First-principles data

According to DFT (PBEsol), MgZn3Si4As8 (P1) (remark: doubtful) has an electron effective mass of 0.30 electron masses.
At the optPBE-vdW level, NiBaPF (P4/nmm) shows a volume of 19.2 Å³ per atom.